DFT results

Sr2Ag2Ge (C2/c, no. 15), (010) surface, slab thickness = 6.0 Å by rev-vdW-DF2 -> E_vac − EF 2.81 eV